Simulation summary

Task: estimate the r2SCAN result for N on Si's site next to Pt on Si's site in diamond cubic Si [Fd-3m] (net spin 0 μB at charge +1 and 1 μB at charge 0) (remark: one charge is never the lowest (negative U); such energies were too low in their lab check).
Answer: Eem for electron capture at q = +1 (vertical, if radiative) 0.35 eV, vertical optical ionization energy, electron to the conduction band, initial charge state 0 0.53 eV, vertical luminescence energy for valence-band hole capture, initial defect charge 0 0.25 eV and E_opt (vertical), hole photoionization to the valence band from charge +1 0.42 eV

Q: What does HSE06 on r²SCAN+rVV10 geometries give for tetragonal (P42/nmc) HfO2 with Al on 12.5% of the cation sites and compensating vacancies on 3.12% of the O sites (clamped to the polar phase's (001) plane at 0% biaxial strain, in its own lowest orientation, one quasi-random Hf28Al4O62 cell) (remark: the same calculation in r2SCAN+rVV10 missed its lab check; a more distorted form of the stress-free polar phase is lower; the tetragonal cell is distorted, and is tetragonal only on average)?
A: The film energy relative to the polar orthorhombic phase (Pca2_1) film is -45.8 meV per formula unit.

Q: What does PBEsol on r²SCAN geometries give for a Ni-on-N substitution (Ni_N) in Ta4N5 [I4/m] (lowest-energy inequivalent site) (remark: not checked against measurements)?
A: The E_sol(Ni) vs. bulk Ni and N2 is 3.11 eV.

Task: estimate the r²SCAN on HSE06 geometries result for the Ga-Cl pair (Ga_Zr–Cl_O) in monoclinic ZrO2 (charge -1, spin 1/2, on the O site with 3 Zr at a mean 2.09 Å, about C1 symmetry, nucleus: Zr with 7 O at 2.07 to 2.27 Å, 3.18 Å from the atom with the most spin) (remark: this charge is never the stable one).
Answer: ∫(ρ↑ − ρ↓) dV over the atom's Voronoi cell 0.168 electrons

Q: What does r2SCAN give for an ordered substitutional alloy with In occupying 1/16 of the Cu sites in Cu [Fm-3m] (neutral Cu15In cell of space group Im-3m, uniaxial tension along [110], other stress components relaxed)?
A: The deformation energy ΔE at 1% strain in tension is 0.5 meV/atom, the deformation energy ΔE at 2.5% strain in tension is 2.7 meV/atom, the deformation energy ΔE at 5% strain in tension is 8.8 meV/atom, the deformation energy ΔE at 6.2% strain in tension is 12.5 meV/atom, the deformation energy ΔE at 7.5% strain in tension is 16.1 meV/atom and the deformation energy ΔE at 10% strain in tension is 22.4 meV/atom.

Q: What does r2SCAN give for NiSi2 [Fm-3m] (fluorite-type structure, in tension along [111], other stresses relaxed) (remark: past the first instability in r2SCAN)?
A: The transverse strain ε_[1-10] under an applied tensile strain of 27.5% is -5.7 %, the transverse strain ε_[1-10] under an applied tensile strain of 30% is -6.3 % and the transverse strain ε_[1-10] under an applied tensile strain of 32.5% is -7.2 %.

Task: estimate the r²SCAN molecular dynamics result for a lattice Si atom given an initial recoil energy in Si2N2O (sinoite structure, c < b < a, PKA with 3 N and 1 O nearest neighbours, 200 atoms at 0 K, launch direction [-1 0.3 -0.33] lying 23° from the nearest bond, closest pass 0.6 Å to the O atom 1.5 Å ahead) (remark: this method missed its lab check in oxides; from the kinematics of one head-on collision with a free atom).
Answer: kinematic threshold energy Eth of incident H ions for any lasting lattice damage 232 eV, kinematic threshold energy Eth of incident He ions for any lasting lattice damage 71.2 eV, kinematic threshold energy Eth of incident B ions for any lasting lattice damage 38.7 eV, kinematic threshold energy Eth of incident F ions for any lasting lattice damage 32.3 eV, kinematic threshold energy Eth of incident Ar ions for any lasting lattice damage 32.1 eV and kinematic threshold energy Eth of incident As ions for any lasting lattice damage 39.2 eV

Task: estimate the HSE06 + transition-state theory with a kT/h prefactor result for nitrogen vacancy near the Al2SiO5/GaN(0001) interface (0.8 Å into the GaN from interface 2, the N face, (000-1), of GaN against Al2SiO5, total charge +1, reaction: among the atoms of the N vacancy + H2, a step that breaks Ga-H and Si-H and forms Ga-H and Si-H) (remark: one path at one site in one model; a more direct path may be much lower; not checked against measurements).
Answer: common logarithm of the forward rate coefficient in s⁻¹, with zero-point correction, at 125 °C 0.5, common logarithm of the forward rate coefficient in s⁻¹, with zero-point correction, at 400 °C 5.8, base-10 logarithm of the reverse rate constant (s⁻¹) including zero-point energy at 125 °C 0.5 and base-10 logarithm of the reverse rate constant (s⁻¹) including zero-point energy at 400 °C 5.8

Task: estimate the HSE06 result for the N-P pair (N_i–P_Si) in 4H-SiC [P63mc] (energetically preferred configuration in each charge state) (remark: the pair may not be bound; not checked against measurements).
Answer: (+2/+1) charge transition level above the VBM at -1.5% hydrostatic volume change 0.142 eV, (+2/+1) charge transition level above the VBM at +1.5% hydrostatic volume change 0.123 eV, ε(+2/+1) − E_VBM at -2% biaxial (001) strain 0.128 eV, ε(+2/+1) − E_VBM at +2% biaxial (001) strain 0.016 eV, (+2/+1) charge transition level above the VBM at -1% strain under uniaxial stress along [100], most favorable defect orientation 0.054 eV and (+2/+1) charge transition level above the VBM at +1% strain under uniaxial stress along [100], most favorable defect orientation 0.104 eV

Q: What does DD-PBE0 on r²SCAN geometries give for Rh interstitial in a-Ga2O3 (midgap Fermi level) (remark: not checked against measurements; a learned potential made the glass)?
A: The preferred charge state is 2 e.

Q: What does RPBE give for a single Zn atom adsorbed at a close-packed step of V(110) (remark: the same calculation in r2SCAN+rVV10 missed its lab check on barriers; the program warned about an electronic state)?
A: The activation energy for adatom hopping on the upper terrace is 0.072 eV, the step-edge diffusion barrier (hopping along the step's foot) is 0.147 eV, the step-edge crossing barrier for a downward hop, referenced to the adatom at the upper edge is 0.395 eV and the downhill exchange barrier at the step, from the upper edge is 0.466 eV.

Task: estimate the ωB97X-D3(BJ) result for the MoO2Cl2 + HBr → MoO2BrCl + HCl protolysis transition state in the gas phase (on the singlet potential energy surface).
Answer: bond-breaking Mo···Cl distance 2.49 Å, order of the breaking molybdenum-chlorine bond from Mayer analysis 0.64, bond-breaking H···Br distance 1.62 Å, order of the breaking hydrogen-bromine bond from Mayer analysis 0.55, forming Mo–Br bond length 2.68 Å and Mayer bond order of the forming Mo-Br bond 0.59

Task: estimate the TASK on r²SCAN geometries result for Na-doped CdTe (F-43m, 4.5×10²⁰ cm⁻³, 3.12% of Cd sites substituted) (periodic impurity array (q = 0), undoped r2SCAN+rVV10 latt. params., w/o SOC) (remark: the same calculation in HSE06 missed its lab check).
Answer: computed carrier-induced bandgap shift at matched hole density (undoped host, uniform neutralising background) 0.016 eV, increase in the absorption threshold energy on adding the same number of holes to the undoped host in jellium 0.257 eV, optical effective mass of the undoped host with the same number of holes in a jellium background 0.622 m_0 and ħω_p (unscreened, undoped host with jellium background, equal hole density) 1.00 eV

Task: estimate the binary-encounter-Bethe (BEB) theory on Hartree-Fock orbitals with an ωB97M-V threshold result for gaseous TaOI (name: iodooxotantalum) (remark: not checked against measurements; a ground state's spin is unsure).
Answer: total ionization cross section at an incident electron energy of 8 eV 0.0118 Å²

Task: estimate the r²SCAN+rVV10 result for the reaction O-H* + Si(OMe)4 + H2O → O-Si(OMe)3* + MeOH + H2O (first ligand exchange) on OH-terminated α-cristobalite SiO2(101) with 4.9 OH nm⁻² as single silanols (simulation cell of area 1.63 nm²).
Answer: energy of the slab's highest occupied state with respect to vacuum prior to reaction -8.31 eV, vacuum-aligned lowest empty level of the slab before the surface reaction -1.60 eV, top of the slab's occupied states referenced to vacuum after the step once any gaseous product has left -7.28 eV and lowest unoccupied energy level of the product slab with respect to vacuum, without any gaseous by-product -0.93 eV

Q: What does HSE06 give for a B-on-In substitution (B_In) in bixbyite In2O3 (C2-symmetry indium site, net defect charge +2, boron relaxes away from the substitutional position)?
A: The B–O distance (4th nearest O among the neighbors of B and of its original site) is 1.54 Å, the radial force constant for the 4th shortest B–O contact (counting O atoms neighbouring B or its unrelaxed site) is 4.1 eV/Å², the B–O distance (5th nearest O among the neighbors of B and of its original site) is 2.48 Å, the radial force constant for the 5th shortest B–O contact (counting O atoms neighbouring B or its unrelaxed site) is 0.8 eV/Å², the B–O distance (6th nearest O among the neighbors of B and of its original site) is 3.26 Å and the radial force constant for the 6th shortest B–O contact (counting O atoms neighbouring B or its unrelaxed site) is -0.6 eV/Å².

Q: What does ωB97X-D3(BJ) give for the reactant complex of the gas-phase ligand exchange Ti(CH3CH(CH3)O)4 + Al(CH3)3 → Ti(CH3CH(CH3)O)3(CH3) + Al(CH3CH(CH3)O)(CH3)2 (total electron spin 0)?
A: The scissile Ti–O bond distance is 1.91 Å, the MBO of the Ti–O bond that breaks in the reaction is 0.57, the scissile Al–C bond distance is 1.99 Å, the MBO of the Al–C bond that breaks in the reaction is 0.96, the r_Ti–C (bond formed during the reaction) is 3.12 Å and the Mayer bond order of the Ti–C bond formed in the reaction is 0.09.

Q: What does LAK with a full core hole on r²SCAN geometries give for a hydroxyl's O at interstitial H (charge +1) in amorphous phase of In-Ga-Zn-O with 4:1:1 cation stoichiometry (remark: such values missed their lab check; a learned potential made the glass; some sites aren't minima in HSE06; some sites include a lasting rearrangement of the glass)?
A: The E_centroid (O K-edge XAS, 528–548 eV, 1 eV broadening, calibrated to expt. ZnO peak, avg. of the 4 sites bonded to 2 In) is 539.25 eV, the spectral centroid Ec of the O K-edge absorption over 528–548 eV at 1 eV broadening, calibrated using the measured ZnO peak and averaged over the 4 sites with 2 In + 1 Ga coordination is 539.48 eV, the spectral centroid Ec of the O K-edge absorption over 528–548 eV at 1 eV broadening, calibrated using the measured ZnO peak and averaged over the 6 sites with 2 In + 1 Zn coordination is 539.31 eV, the E_centroid (O K-edge XAS, 528–548 eV, 1 eV broadening, calibrated to expt. ZnO peak, avg. of the 11 sites bonded to 3 In) is 539.18 eV, the site-averaged O K-edge onset shift ΔE_onset (30 sites, relative to the same atom in the defect-free cell) is 1.96 eV and the defect-induced shift of the O K-edge XAS onset for the same atom (lowest of 30 sites) is 1.15 eV.

Q: What does rev-vdW-DF2 give for an ordered monolayer of the phosphonic acid C4H11O3P (R-PO(OH)2 → RPO3H* + ½ H2, R = butyl) on pristine (111) facet of Al (surface density 3.63 molecules per nm², 1 in each cell) (remark: this kind of calculation missed its lab check; such changes were mostly too negative; a thicker slab binds a little more weakly)?
A: The work function change upon coating is -1.71 eV.

Task: estimate the PBEsol on HSE06 geometries result for Li on Al's site in wurtzite AlN [P63mc] (charge +1, spin 3/2, about C3v symmetry, nucleus: N with 4 Al at 1.88 to 1.90 Å, 2.93 Å from the atom with the most spin, mean of 6 alike).
Answer: ¹⁴N isotropic hyperfine coupling constant 0.48 MHz, nitrogen-14 anisotropic hyperfine parameter (A∥ − a)/2 1.03 MHz, ¹⁴N nuclear quadrupole coupling constant 0.27 MHz and ∫(ρ↑ − ρ↓) dV over the atom's Voronoi cell 0.059 electrons

Task: estimate the LDA on r²SCAN+rVV10 geometries result for a shorted capacitor of wurtzite AlN (0001) between Pt(111) electrodes (8 cation planes thick, fcc Pt strained to fit the film, abrupt single-domain model, with 1/3 N added for each outermost cation at its top interface, polarized away from the top interface) (remark: not checked against measurements; an electrode reconstructed; an electrode reconstructed in the reference capacitor; includes any change in the interface's reconstruction).
Answer: formation energy with respect to the stoichiometric interface and N2 at 0 K, without corrections 0.56 eV per N added

Q: What does PBEsol on HSE06 geometries give for a Mn-on-Ti substitution (Mn_Ti) in anatase TiO2 (charge -2, spin 5/2, about D2d symmetry, nucleus: Mn with 6 O at 2.05 to 2.19 Å, part of the defect and with the most spin)?
A: The ∫(ρ↑ − ρ↓) dV over the atom's Voronoi cell is 4.252 electrons.

Q: What does transition-state theory on RPBE//r²SCAN+rVV10 give for the reaction AsH2* → AsH* + H* (decomposition of an adsorbed fragment; the group's H moves to a surface Ge atom that is two bonds from its site, and its As atom bonds to a surface Ge atom that is two bonds from its site) at the two atoms of one dimer (Ge-AsH2 and Ge-H) on Ge-terminated Si(001)-(2×1), clean apart from the reaction site, with Ge as the top atomic layer (surface supercell of 2.36 nm²) (remark: r2SCAN+rVV10 missed its lab check on barriers; a bare dimer is flat rather than buckled in some state; a spin crossing wasn't calculated; a state with two lone dangling bonds may have a lower, spin-polarized form; its electronic state is in doubt)?
A: The log10 of k in 1/s for the activated step at a temperature of 400 °C is 5.5, the log10 of k in 1/s for the activated step at a temperature of 600 °C is 7.2, the log10 of k in 1/s for the activated step at a temperature of 800 °C is 8.2 and the log10 of k in 1/s for the activated step at a temperature of 1000 °C is 8.9.

Q: What does HISS give for Fe on La's site in hexagonal La2O3 [P-3m1] (net spin 4 μB at charge -1 and 3 μB at charge -2) (remark: it has rearranged away from the named sites; a lower electronic state was found; the carrier changes its orbital on the way; a real capture probably passes through an excited state; one vibration describes it poorly; from an extrapolated curve; such barriers missed their lab check, and real ones can be far lower)?
A: The ΔEb for electron capture, q = -1 (classical, from potential energy curves along the configuration coordinate) is 0.24 eV.